DFT results

HoPt8 [I4/mmm, No. 139] | r2SCAN | bulk modulus B: 232 GPa
Y2Co3Ga9 [Cmcm, No. 63] | r2SCAN | bulk modulus B: 121 GPa
K2Ca2Si2O7 [P-31m, No. 162] | r²SCAN+rVV10 | bulk modulus B: 105 GPa
Cu2GaAlSe4 [P2221, No. 17] | r2SCAN | bulk modulus B: 71 GPa
Ag3GeTe4 [Pm-3m, No. 221] | r²SCAN+rVV10 | bulk modulus B: 67 GPa
Ag2ZnSiSeS3 [Cm] | r²SCAN+rVV10 | bulk modulus B: 69 GPa
inverse spinel nickel gallium oxide [Imma, No. 74] | r²SCAN+U | bulk modulus B: 212 GPa
NaSrHfNbO6 [F-43m, No. 216] | r2SCAN | bulk modulus B: 185 GPa
Ba2Fe2OS2F2 [I4/mmm] | r2SCAN | bulk modulus B: 75 GPa
calcium magnesium silicide (CaMgSi) [Pnma, No. 62] | r²SCAN+rVV10 | bulk modulus B: 54 GPa
Dy5Hf3N8 [R-3m, No. 166] | r2SCAN | bulk modulus B: 215 GPa
LuFe6Sn6 [P6/mmm, No. 191] | r2SCAN | bulk modulus B: 105 GPa
PdCu5Ga2 [Pbam, No. 55] | r2SCAN | bulk modulus B: 155 GPa
Li2HgSiO4 [Pmn21, No. 31] | r2SCAN | bulk modulus B: 89 GPa
β-TiCu4 | r2SCAN | bulk modulus B: 160 GPa
Lu4(Te4O10)(SO4)4 [P-1, No. 2] | r2SCAN | bulk modulus B: 31 GPa